DFT results

With r²SCAN+rVV10, we obtain for polar orthorhombic (Pca21) Hf0.5Zr0.5O2 ((001) film at +2% biaxial strain, one quasi-random Hf16Zr16O64 cell, single domain, axis 1 the long one and 3 along the polarization as counted from fluorite) (remark: not checked against measurements) a piezoelectric constant d33,f of a clamped film (along its normal) of -6.04 pm/V.

With r²SCAN+rVV10, we obtain for GaN (wurtzite), Ca content 33.3% and Nb content 16.7% of cation sites (stress-free, one quasi-random Ga24Ca16Nb8N48 cell, single domain) (remark: this method missed its lab check; functionals disagree widely) a piezoelectric constant d33,f of a clamped film (along c) of 12.82 pm/V.

Calculations on polar orthorhombic HfO₂ (space group 29) with cation-site Sc at 6.25% and compensating O vacancies on 1.56% of the O sublattice ((001) film at +2% biaxial strain, one quasi-random Hf30Sc2O63 cell, single domain, axis 1 the long one and 3 along the polarization as counted from fluorite) with LDA (remark: not checked against measurements) yield a piezoelectric constant d33,f of a clamped film (along its normal) of -5.15 pm/V.

With PBEsol, we obtain for AlN (wurtzite), Zn content 16.7% and Hf content 16.7% of cation sites ((0001) film at -2% biaxial strain, one quasi-random Al32Zn8Hf8N48 cell, single domain) (remark: the same calculation in r2SCAN+rVV10 missed its lab check) a piezoelectric constant d33,f of a clamped film (along its normal) of 5.86 pm/V.

With r²SCAN+rVV10, we obtain for polar orthorhombic HfO₂ (space group 29) with cation-site In at 6.25% and compensating O vacancies on 1.56% of the O sublattice ((111) film at -2% biaxial strain, one quasi-random Hf30In2O63 cell, single domain, axis 1 the long one and 3 along the polarization as counted from fluorite) (remark: not checked against measurements) a piezoelectric constant d33,f of a clamped film (along its normal) of -2.59 pm/V.

Calculations on wurtzite AlN with Y on 33.3% of the cation sites ((0001) film at -1% biaxial strain, one quasi-random Al32Y16N48 cell, single domain) with r2SCAN (remark: the same calculation in r2SCAN+rVV10 missed its lab check) yield a piezoelectric constant d33,f of a clamped film (along its normal) of 7.69 pm/V.

With LDA, we obtain for polar o-Hf₀.₅Zr₀.₅O₂ with 6.25% of the cations replaced by Ge ((001) film at 0% biaxial strain, one quasi-random Hf15Zr15Ge2O64 cell, single domain, axis 1 the long one and 3 along the polarization as counted from fluorite) (remark: not checked against measurements) a piezoelectric constant d33,f of a clamped film (along its normal) of -4.50 pm/V.

With LDA, we obtain for AlN (wurtzite), Ca content 16.7% and Si content 16.7% of cation sites ((0001) film at -3% biaxial strain, one quasi-random Al32Ca8Si8N48 cell, single domain) (remark: the same calculation in r2SCAN+rVV10 missed its lab check; functionals disagree widely) a piezoelectric constant d33,f of a clamped film (along its normal) of 2.23 pm/V.

Calculations on polar orthorhombic (Pca21) HfO2 with La on 6.25% of the cation sites and compensating vacancies on 1.56% of the O sites ((001) film at -3% biaxial strain, one quasi-random Hf30La2O63 cell, single domain, axis 1 the long one and 3 along the polarization as counted from fluorite) with PBEsol (remark: not checked against measurements; functionals disagree widely) yield a piezoelectric constant d33,f of a clamped film (along its normal) of -0.64 pm/V.

With LDA, we obtain for polar o-ZrO₂ with 6.25% of the cations replaced by Ti ((111) film at +2% biaxial strain, one quasi-random Zr30Ti2O64 cell, single domain, axis 1 the long one and 3 along the polarization as counted from fluorite) (remark: not checked against measurements) a piezoelectric constant d33,f of a clamped film (along its normal) of 0.20 pm/V.

With r²SCAN+rVV10, we obtain for polar o-Hf₀.₅Zr₀.₅O₂ with 6.25% of the cations replaced by Ti ((001) film at -3% biaxial strain, one quasi-random Hf15Zr15Ti2O64 cell, single domain, axis 1 the long one and 3 along the polarization as counted from fluorite) (remark: not checked against measurements; functionals disagree widely) a piezoelectric constant d33,f of a clamped film (along its normal) of -0.99 pm/V.

With r²SCAN+rVV10, we obtain for polar orthorhombic ZrO₂ (space group 29) with cation-site Ba at 3.12% and compensating O vacancies on 1.56% of the O sublattice ((111) film at -3% biaxial strain, one quasi-random Zr31BaO63 cell, single domain, axis 1 the long one and 3 along the polarization as counted from fluorite) (remark: not checked against measurements) a piezoelectric constant d33,f of a clamped film (along its normal) of -5.20 pm/V.